Calculated properties

Within HSE, carbon in an interstitial position in rhombohedral lanthanum aluminate (in the lowest-energy configuration along its migration path) (remark: rough, as the host's stress is far from linear; a rival form or path lies close; depends on the cell's size; not checked against measurements) is found to have a relaxation volume at charge +4, Fermi level at the top of the valence band of 21.9 Å^3 and a relaxation volume for q = +4, EF at the CBM of 16.1 Å^3. the aqueous equilibrium [Al(HO2)(H2O)5]²⁺ + HO2⁻ ⇌ [Al(HO2)2(H2O)4]⁺ + H2O (ligand, in any protonation state: peroxide) was studied in r²SCAN-D4/SMD//B3LYP-D4 with 12 explicit outer waters (remark: the same calculation in ωB97M-V/SMD missed its lab check; the method's mean absolute error on like measurements is 1.9 log units), where its log10 of the association constant at 25 °C equals 1.7. Within GGA-PBEsol, Cu4 Sc1 Sn1 (F4̄3m) (r2SCAN-optimized geometry) (remark: the lattice has imaginary phonons at 295 K in one or more functionals) is found to have a vF (Fermi-surface average) of 3.99 ×10⁵ m/s. Within ωB97M-V//ωB97X-D3(BJ), the gas-phase dissociative ionization e⁻ + SiF4(thf) → SiF3(thf)⁺ + F + 2 e⁻ (thf: tetrahydrofuran) (remark: not checked against measurements) is found to have a 0 K thermochemical threshold energy of 11.79 eV. the gas-phase DEA channel Fe(CO)₃(NH₃) + e⁻ → Fe(CO)₂(NH₃)⁻ + CO was studied in B2GP-PLYP-D3(BJ)//ωB97X-D3(BJ) (remark: not checked against measurements; spin-contaminated; a ground state's spin is unsure), where its 0 K thermochemical threshold energy equals 1.62 eV. Within PBEsol (partly with r²SCAN force constants) + T-matrix and Boltzmann transport, a silicon substitutional on indium in bixbyite indium oxide (Ia3̄) (+1 charge state on the S₆ indium site, excluding phonon scattering by free carriers) (remark: the same calculation in r2SCAN missed its lab check on dopants that give free carriers; the defect's scattering is probably a little low) is found to have a lattice contribution to the thermal conductivity at 300 K with 1 × 10¹⁷ defects per cm³ of 12.8 W/m·K, a lattice thermal conductivity κL (300 K, 1e18 defects/cm³) of 12.8 W/m·K, a phononic thermal conductivity at 300 K with 1 × 10¹⁹ defects per cubic centimetre of 12.7 W/m·K, a lattice thermal conductivity (LTC) with 1 × 10^20 defects/cm^3 at T = 300 K of 11.8 W/m·K and a lattice thermal conductivity at 300 K for a defect concentration of 1 × 10²¹ cm⁻³ of 8.32 W/m·K. a perovskite SrTiO₃ supercell of 4 formula units with 1 Ti replaced by Zn and another 2 by Ta (most favorable arrangement found, cell and ions relaxed, space group P1, referred to pseudo-cubic axes a ≤ b ≤ c) was studied in PBEsol on r²SCAN+rVV10 geometries (remark: not checked against measurements), where its mean Born effective charge Z*aa of Ti equals 6.91 e, its average Z*bb(Ti) equals 6.81 e, its site-averaged BEC of Ti along c equals 6.99 e, its mean Born effective charge Z*aa of Zn equals 2.84 e, its average Z*bb(Zn) equals 2.87 e and its site-averaged BEC of Zn along c equals 2.84 e. Within r²SCAN-D4/SMD//B3LYP-D4 with no outer waters, the [ZnBr(H₂O)₅]⁺(aq) → [ZnBr(H₂O)₄]⁺(aq) step (octahedral → TBP, both in the singlet state) (liquid water as the balancing species) (remark: not checked against measurements) is found to have a standard Gibbs energy change at 25 °C of 0.1 kJ/mol. The etch step *IrF4 + *F → IrF5(g) (the Ir is an adatom, and takes F from the terrace) on Ir(111) with 1.0 F per nm² on its terrace (1.02 nm² cell) was studied in rev-vdW-DF2//r²SCAN+rVV10 (remark: not checked against measurements; other bonds change too; the open-shell product is less sure), where its energy change of reaction through to fully separated products equals 3.61 eV, its ΔE_des of the gaseous product equals 3.27 eV and its desorption energy of the gaseous product relative to its most stable adsorbed state found equals 3.45 eV. Interstitial Ta in Ta2Si (I4/mcm) was studied in RPBE (remark: the same calculation in r2SCAN missed its lab check on diffusion in compounds; its lowest form is Ta on Si's site plus Si interstitial), where its in-plane migration energy Em (⊥ c) equals 1.55 eV, its activation energy for diffusion in the basal plane (formation + migration), stoichiometric crystal at 300 °C equals 8.50 eV, its diffusion barrier within the basal plane with the lowest metastable state along the pathway as the energy zero equals 0.74 eV, its migration barrier along c equals 1.47 eV, its c-axis diffusion activation energy Q, E_f + Em, stoichiometric composition at 300 °C equals 8.41 eV and its migration barrier along the c axis relative to the lowest metastable state on the path equals 0.66 eV. Ni in place of one W atom 5.1 Å below the Si-terminated tetragonal WSi2(112) surface was studied in BEEF-vdW on rescaled rev-vdW-DF2 geometries (remark: the same calculation in rev-vdW-DF2 missed its lab check on pure metals), where its substitution energy E_sub (Ni from FM bulk Ni, W to bulk W) equals 1.36 eV. interstitial F in amorphous In-Ga-Zn oxide (In:Ga:Zn = 1:3:6) (at a site where it rests at charge -1 as a fluoride ion, with F bonded to Zn at 1.97 Å, Zn at 2.23 Å, In at 2.27 Å, Fermi level at the conduction band minimum, against ½F2) was studied in HSE06 (relaxed in HSE06) (remark: a learned potential made the glass; not checked against measurements; one site in one model), where its ΔEf (charge -1) equals -3.07 eV. Within HSE06 + Boltzmann transport with a constant mean free path, Au1 Si1 Y1 (P6₃/mmc) (r2SCAN-optimized geometry) (remark: not checked against measurements) is found to have a three-axis average of the transverse orbital MR at a field-mean free path product of 100 T nm of 1.2 %, a three-axis average of the transverse orbital MR at a field-mean free path product of 1000 T nm of 43 %, a longitudinal orbital MR (three-axis average, field × mean free path = 100 T nm) of 0.35 % and a longitudinal orbital MR (three-axis average, field × mean free path = 1000 T nm) of 8.1 %. an Ge atom dissolved interstitially in amorphous Ti₃₇Al₂₇C₃₆ (relaxed from the largest voids, site-averaged) was studied in r²SCAN (remark: a learned potential made the glass), where its magnetic moment of Ge at the easiest hop's saddle equals 0.0 μ_B and its nearest-neighbor distance of Ge at the saddle point of the lowest-barrier hop equals 2.38 Å. InGaZnO4 (R3m) with Zr on 25% of the Zn sites (3.1×10²¹ cm⁻³) (crystal with Ga and Zn in separate layers, periodic array of neutral dopants, at the undoped r2SCAN lattice) was studied in r²SCAN (remark: not checked against measurements), where its mean stress-free linear lattice strain equals 1.658 %, its strain along the c axis if the cell were allowed to relax equals 2.402 %, its lattice strain ε⊥c for an unconstrained cell equals 1.286 %, its linear lattice strain per unit dopant concentration equals 5.41 Å^3 and its calculated ΔEg from dopant-induced strain only equals -0.211 eV. The reaction GeH4(g) → GeH3* + H* (dissociative adsorption; GeH3 goes to the C atom and H to the Si atom) at an atom of a step's edge and a top atom bonded to it (bare C and bare Si) on H-precovered 4H-SiC(0001) surface with bilayer steps, bare only where the reaction needs open sites (cell cross-section 2.62 nm² parallel to the surface) was studied in RPBE//r²SCAN+rVV10 (remark: r2SCAN+rVV10 missed its lab check on barriers), where its activation barrier from the adsorbed state equals 0.39 eV, its apparent activation energy (TS relative to the separated reactants) equals 0.36 eV and its barrier for the reverse reaction equals 1.96 eV. Within RPBE ΔSCF on r²SCAN+rVV10 geometries, a surface Si atom (bonded to 3 Co, and to N of the adsorbate; 0.1 Å above the adsorbate-free surface's top heavy atom; one of 2 alike) beside intact adsorbed HfCp(NMe2)3 on uncovered (111) face of CoSi₂ with a terminal silicon–cobalt–silicon trilayer (adsorbate coverage of 0.91 per nm²) (remark: its lab check passed, but had no case like this) is found to have a BE(Si 2p3/2) relative to the Fermi edge with single-line experimental calibration of 99.48 eV and a Si 2p3/2 binding energy shift relative to the substrate peak of -0.02 eV. Within binary-encounter-Bethe (BEB) theory on Hartree-Fock orbitals with an ωB97M-V threshold, gaseous Ir(acac)(CO)2 (name: (acetylacetonato)dicarbonyliridium) (remark: not checked against measurements; Hartree-Fock's electronic state may differ from DFT's) is found to have a total electron impact ionisation cross-section at 10 eV of 0.380 Å², a total electron impact ionisation cross-section at 12 eV of 1.26 Å², a total electron impact ionisation cross-section at 15 eV of 2.96 Å², a total electron impact ionisation cross-section at 20 eV of 7.08 Å², a total electron impact ionisation cross-section at 30 eV of 14.6 Å² and a total electron impact ionisation cross-section at 50 eV of 21.6 Å². vacancy-compensated Nd-doped Hf₀.₅Zr₀.₅O₂ in the antipolar Pbca structure, 12.5% Nd on cation sites, 3.12% V_O on O sites (unstressed, disorder represented by a single Hf₁₄Zr₁₄Nd₄O₆₂ quasirandom cell) was studied in HSE06 on r²SCAN+rVV10 geometries (remark: not checked against measurements; 4f levels left out), where its energy of the highest filled state with respect to the polar Pca2_1 phase's, with the anions as the alignment reference equals -0.03 eV and its ΔE_CBM vs polar Pca21 phase (anion alignment) equals -0.01 eV. tetragonal (P42/nmc) Hf0.5Zr0.5O2 with C on 6.25% of the cation sites (stress-free, one quasi-random Hf15Zr15C2O64 cell) was studied in DFT-LDA (remark: the same calculation in r2SCAN+rVV10 missed its lab check; the tetragonal cell is distorted, and is tetragonal only on average), where its energy referenced to the polar Pca21 structure equals 10.0 meV per formula unit. Within B2GP-PLYP-D3(BJ)//ωB97X-D3(BJ), the gas-phase ion-pair formation e⁻ + NbCl4(NHMe) → NbCl3(NHMe)⁺ + Cl⁻ + e⁻ (remark: not checked against measurements) is found to have a 0 K thermochemical threshold energy of 6.69 eV. Within ωB97X-D3(BJ), the bimolecular gas-phase abstraction step CH₃ + MoOF₄ → CH₃F + MoOF₃ is found to have a 298 K reaction entropy at 1 bar of 40.7 J/(mol K) and a change in zero-point energy on reaction of 15.2 kJ/mol. An In atom (bonded to 5 O; to 6 O without the defect; 2.48 Å from the defect) at an O vacancy (charge +2; the missing O was bonded to 2 In, 1 Ga and 1 Zn; nearest metals In at 2.4 Å, In at 2.5 Å, Zn at 2.6 Å, Ga at 2.8 Å and Zn at 2.9 Å) in amorphous In-Ga-Zn oxide (In:Ga:Zn = 2:1:3) was studied in r²SCAN (remark: such values missed their lab check, which had only other elements; a learned potential made the glass), where its nuclear quadrupole interaction constant C_Q(¹¹⁵In) equals -226 MHz and its EFG tensor asymmetry equals 0.66. Within ωB97M-V//ωB97X-D3(BJ), the gas-phase dissociative electron attachment e⁻ + Ru(Me-amd)2 → Ru(Me-amd)⁻ + Me-amd (Me-amd: N,N'-dimethylacetamidinato) (remark: not checked against measurements) is found to have a 0 K thermochemical threshold energy of 3.97 eV. Within r²SCAN-D4//ωB97X-D3(BJ), gaseous ZrCl2(NMe2) (name: dichloro(dimethylamido)zirconium) (remark: not checked against measurements) is found to have a vertical IP of 6.87 eV, a first adiabatic ionization energy of 6.77 eV, a vertical electron affinity (VEA) of 0.54 eV, an EA_ad of 0.62 eV and an anion vertical electron detachment energy (VEDE) of 0.65 eV. Interstitial H (charge 0; as unbonded H; nearest metals Ga at 2.4 Å, Ga at 2.7 Å, Ga at 2.8 Å, Ga at 2.9 Å and Ga at 3.0 Å) in amorphous form of Ga₂O₃ was studied in HSE06 on r²SCAN geometries (remark: not checked against measurements; a learned potential made the glass; this form is never the stable one in HSE06), where its overall ESR hyperfine broadening from In, Ga and H nuclei (standard deviation σ) equals 24.3 mT, its rms width of the whole ESR spectrum from In, Ga and H hyperfine coupling with the dominant nucleus omitted equals 2.5 mT and its fractional spin participation ratio in a supercell of approximately 180 atoms equals 0.013. wurtzite Al0.67Sc0.33N with Zn on 8.33% of the cation sites and Hf on 8.33% of the cation sites (stress-free, one quasi-random Al24Sc16Hf4Zn4N48 cell) was studied in r²SCAN+rVV10, where its mean qB(Al) equals 2.49 e, its mean qB(Sc) equals 1.88 e, its mean qB(Hf) equals 2.33 e, its mean qB(Zn) equals 1.08 e and its mean qB(N) equals -2.16 e. Within r²SCAN, an O atom (bonded to 1 Ga and 2 Zn; 3.77 Å from the defect) at an O vacancy (charge 0; the missing O was bonded to 3 In; nearest metals In at 1.7 Å, In at 1.9 Å, In at 2.0 Å, Zn at 3.1 Å and Zn at 3.4 Å) in amorphous InGaZnO₄ with a low mass density of 4.75 g cm⁻³ (remark: not checked against measurements; a learned potential made the glass; with the core hole its sign may differ) is found to have an initial-state contribution to the O 1s binding energy shift from the average over O atoms in the defect-free film of -0.35 eV and an initial-state O 1s core-level shift (CLS) from the same atom's binding energy in the pristine structure of 0.04 eV. COOH adsorbed on W(110) was studied in RPBE//rev-vdW-DF2 (remark: the same calculation in rev-vdW-DF2 missed its lab check), where its formation energy taking H₂O(g), CH₄(g) and H₂(g) as reference states equals 1.41 eV. Al₀.₇₅Sc₀.₂₅N in the zinc blende structure with calcium occupying 12.5% of the cation sites and compensating vacancies at 4.17% of the nitrogen sites (unstressed, disorder represented by a single Al₃₀Sc₁₂Ca₆N₄₆ quasirandom cell) was studied in HSE06 on r²SCAN+rVV10 geometries (remark: not checked against measurements), where its energy relative to the wurtzite-type (B4) structure equals 125.4 meV per formula unit. interstitial C at the asymmetric 61.9° grain boundary (1 -5 5)/(-7 -1 1) (Σ17) in bcc Mo (site ranked 41 of 64 from the most stable by a learned potential, 0.71 solute atoms per nm²) was studied in r²SCAN (remark: may depend on the cell's size), where its min. C-Mo interatomic distance, d_min equals 2.00 Å, its Bader-analysis charge state of the carbon solute (negative = electrons gained) equals -1.57 e and its atomic volume of the C solute (Voronoi) equals 9.4 Å^3. Within ωB97M-V//ωB97X-D3(BJ), the gas-phase dissociative electron attachment e⁻ + MoO2(NEtMe) → MoO(NEtMe)⁻ + O (remark: not checked against measurements) is found to have a 0 K thermochemical threshold energy of 5.64 eV.